{"compound": "TiW2CN2", "space_group": "P3m1", "system": "at 2 GPa", "method": "DFT-PBEsol", "DOS within ~0.4 eV of EF [states/eV per atom]": 0.487}